Simulation summary

Formula & Method & Remark & E$_{form}$ using CH$_4$ gas and H$_2$ gas as references [eV] \\
\hline
CCHCCHCHCC adsorbed on Ru(0001) & r²SCAN+rVV10//rev-vdW-DF2 & the same calculation in rev-vdW-DF2 missed its lab check & 7.85 \\